Gd$_3$Si$_2$O$_6$Cl$_5$ [C2/m] / r²SCAN / E$_f$: -3.05 eV per atom
PaRe [Cmcm] / r²SCAN / E$_f$: 0.00 eV per atom
EuPtCd [Pnma] / r²SCAN / E$_f$: -0.83 eV per atom
Co$_3$MnO$_4$ [Pmn2$_1$] / r2SCAN+U / E$_f$: -1.42 eV per atom
NiAs-type MgPo [P6$_3$/mmc] / r²SCAN / E$_f$: -0.72 eV per atom
Na$_2$Cd$_4$S$_5$ [P3m1] / r2SCANh / E$_f$: -0.94 eV per atom
CsAgF2 [I4/mcm] / r²SCAN / E$_f$: -2.01 eV per atom
L11 NiCu [R$\bar{3}$m] / r²SCAN / E$_f$: 0.04 eV per atom
TlTiWO$_5$F [Ima2] / r²SCAN / E$_f$: -2.41 eV per atom
AgCu$_2$TaSe$_4$ [P$\bar{4}$2m] / r2SCAN+rVV10 / E$_f$: -0.53 eV per atom
AgAuTe$_2$ [P$\bar{3}$m1] / r2SCAN+rVV10 / E$_f$: 0.05 eV per atom
NbW$_3$B$_2$ [Fmm2] / r²SCAN / E$_f$: -0.34 eV per atom
YNi$_3$Ga$_2$ [P6/mmm] / GGA-PBE / E$_f$: -0.55 eV per atom
Ca2Al2O5 [Ima2] / HSE / E$_f$: -3.13 eV per atom [experiment: Ca2Al2O5 (phase not stated): formation enthalpy = -704 kcal/mol (298 K)]
Mo$_3$P [Pm$\bar{3}$n] / r²SCAN / E$_f$: -0.17 eV per atom
Na$_2$Cd$_2$Si$_2$O$_7$ [C2] / r²SCAN / E$_f$: -2.25 eV per atom
CaCu$_2$S$_2$ [I4$_1$/amd] / HSE / E$_f$: -1.08 eV per atom
Mg2Mn2AsBr5 [P-3m1, #164] / r2SCAN+U+rVV10 / E$_f$: -1.24 eV per atom
Cs2KSb [F-43m] / r2SCAN+rVV10 / E$_f$: -0.57 eV per atom
KHgCd [Pmna] / r²SCAN / E$_f$: -0.19 eV per atom
KCoW$_2$O$_8$ [P$\bar{3}$m1] / r²SCAN / E$_f$: -2.07 eV per atom
Co$_2$VGe [Fm$\bar{3}$m] / r²SCAN / E$_f$: -0.24 eV per atom
Mg$_2$NiIrO$_6$ [R3] / r2SCAN+U / E$_f$: -1.80 eV per atom
Na2Y2CdTe5 [P3m1] / r2SCAN+rVV10 / E$_f$: -1.35 eV per atom